Computed values

We ran DFT (r2SCAN) on CaRh2Sb2 (space group C2/m) and found that its principal component of the electric field gradient at the calcium site is -2.81 ×10²¹ V/m², its Ca quadrupolar asymmetry parameter η_Q is 0.44, its magnitude of e²qQ/h at the Ca site is 2.78 MHz, its highest pure quadrupole resonance frequency of calcium is 0.583 MHz, its principal component of the electric field gradient at the rhodium site is 3.57 ×10²¹ V/m² and its Rh quadrupolar asymmetry parameter η_Q is 0.34.
When the Sc-Ta-Pt compound Sc2TaPt9 (space group P4/mmm) is calculated with DFT (r2SCAN), the average Bader charge of Sc is 1.72 e, the average Bader charge of Ta is 1.88 e and the average Bader charge of Pt is -0.59 e.